Computed values

clean Cu(111), reaction C2H5S* + H2O → EtSH + OH* at a full inhibitor layer of ethanethiol (bound by EtSH → C2H5S* + ½ H2; 6.1 per nm²), A = 1.48 nm², P = 10 Pa by transition-state theory on optB88-vdW//r²SCAN+rVV10 (remark: r2SCAN+rVV10 missed its lab check on layers' densities and losses; a lower path may exist) → Arrhenius activation energy of the reaction from the adsorbed state (250 °C) 0.83 eV, log10 of the rate constant of the reaction from the adsorbed state in s⁻¹ (250 °C) 1.1, log10 of the reverse rate constant in s⁻¹ (250 °C) 12.6, log10 of the reaction probability per collision (250 °C) -14.9
clean Ru(0001), reaction HfCl4 → HfCl3* + Cl* at a full inhibitor layer of pentanenitrile (bound by BuCN → C5H8N* + ½ H2; 2.5 per nm²), less one molecule per cell,, A = 1.57 nm², P = 10 Pa by transition-state theory on optB88-vdW//r²SCAN+rVV10 (remark: not checked against measurements; other bonds change too; with estimated vibrations) → Arrhenius activation energy of the reaction from the adsorbed state (250 °C) 0.36 eV, log10 of the rate constant of the reaction from the adsorbed state in s⁻¹ (250 °C) 9.7, log10 of the reverse rate constant in s⁻¹ (250 °C) 12.2, log10 of the forward rate per site in s⁻¹, ignoring the reverse reaction (250 °C) 4.1
bare Co(0001), reaction [C2H3O2]* + Ru(tmm)(CO)3 → [C2H3O2]Ru(tmm)(CO)2* + CO (Ru(tmm)(CO)3 = tricarbonyl(trimethylenemethane)ruthenium) at a full inhibitor layer of acetic acid (bound by AcOH → C2H3O2* + ½ H2; 6.8 per nm²), 1.47 nm² cell, gas at 10 Pa by transition-state theory on rev-vdW-DF2//r²SCAN+rVV10 (remark: not checked against measurements; from a constrained structure, not a true saddle; with estimated vibrations) → Arrhenius activation energy of the reaction from the adsorbed state (250 °C) 2.00 eV, log10 of the rate constant of the reaction from the adsorbed state in s⁻¹ (250 °C) -6.8, log10 of the reverse rate constant in s⁻¹ (250 °C) 5.0, log10 of the reaction probability per collision (250 °C) -21.5
amorphous Si$_3$N$_4$ surface with 4.3 NH$_2$ nm⁻² and 4.3 NH nm⁻², reaction NH2* + MeSH → SMe* + NH3 (MeSH = methanethiol), A = 1.16 nm², P = 10 Pa by transition-state theory on optB88-vdW//r²SCAN+rVV10 (remark: r2SCAN+rVV10 missed its lab check on sticking probabilities; its edge-sharing tetrahedra may be unusually reactive; one patch of a glass that a learned potential made; the slab has a lower form) → Arrhenius activation energy of the reaction from the adsorbed state (250 °C) 1.16 eV, log10 of the rate constant of the reaction from the adsorbed state in s⁻¹ (250 °C) 0.6, log10 of the reverse rate constant in s⁻¹ (250 °C) 0.5, log10 of the reaction probability per collision (250 °C) -9.8
bare Mo(110), reaction MoO2Cl2 → MoO2Cl* + Cl* at a full inhibitor layer of ethanethiol (bound by EtSH → C2H5S* + ½ H2; 5.9 per nm²), less one molecule per cell,, 1.54 nm² cell, gas at 10 Pa by transition-state theory on rev-vdW-DF2//r²SCAN+rVV10 (remark: not checked against measurements; from a constrained structure, not a true saddle; the adsorbed precursor is ionized, so this holds only at about one per cell; the rate leaves out the wait in a deeper state, so may be far too fast; the top may be a constrained point on the way into the layer; with estimated vibrations) → Arrhenius activation energy of the reaction from the adsorbed state (400 °C) 0.13 eV, log10 of the rate constant of the reaction from the adsorbed state in s⁻¹ (400 °C) 11.2
clean Pt(111), reaction [C6H7N]* + Ru(tmm)(CO)3 → [C6H7N]Ru(tmm)(CO)2* + CO (Ru(tmm)(CO)3 = tricarbonyl(trimethylenemethane)ruthenium) at a full inhibitor layer of aniline (bound by aniline → aniline*; 1.8 per nm²), A = 1.67 nm², P = 10 Pa by transition-state theory on r²SCAN+rVV10 (remark: not checked against measurements; a spectator ligand has slipped on or left its metal; an unconfirmed saddle; with estimated vibrations) → Arrhenius activation energy of the reaction from the adsorbed state (250 °C) 0.36 eV, log10 of the prefactor of the reaction from the adsorbed state in s⁻¹ (250 °C) 13.2, log10 of the rate constant of the reaction from the adsorbed state in s⁻¹ (250 °C) 9.8, log10 of the reverse rate constant in s⁻¹ (250 °C) -0.1, log10 of the forward rate per site in s⁻¹, ignoring the reverse reaction (250 °C) 2.6
amorphous SiO2 with 4.1 OH per nm², reaction O-H* + MoCl5 → O-MoCl4* + HCl at a full inhibitor layer of butyl(dimethylamino)dimethylsilane (bound by SiMe2(nBu)(NMe2) + H* → SiC6H15* + C2H7N; 2.1 per nm²), 1.45 nm² cell, gas at 10 Pa by transition-state theory on optB88-vdW//r²SCAN+rVV10 (remark: not checked against measurements; from a constrained structure, not a true saddle; one patch of a glass that a learned potential made; the slab has a lower form; with estimated vibrations) → Arrhenius activation energy of the reaction from the adsorbed state (400 °C) 1.19 eV, log10 of the rate constant of the reaction from the adsorbed state in s⁻¹ (400 °C) 3.3, log10 of the reverse rate constant in s⁻¹ (400 °C) 11.1, log10 of the reaction probability per collision (400 °C) -7.8
bare W(110), reaction HfCpCl3 → C5H4Cl3Hf* + H* (by C-H scission; HfCpCl3 = trichloro(cyclopentadienyl)hafnium) at a full inhibitor layer of butanethiol (bound by BuSH → C4H9* + S* + ½ H2; 2.7 per nm²), 1.48 nm² cell, gas at 10 Pa by transition-state theory on r²SCAN+rVV10 (remark: not checked against measurements; the inhibitors move aside, over an unknown barrier; with estimated vibrations) → Arrhenius activation energy of the reaction from the adsorbed state (250 °C) 1.18 eV, log10 of the prefactor of the reaction from the adsorbed state in s⁻¹ (250 °C) 12.2, log10 of the rate constant of the reaction from the adsorbed state in s⁻¹ (250 °C) 0.8, log10 of the reverse rate constant in s⁻¹ (250 °C) 3.0, log10 of the reaction probability per collision (250 °C) -10.6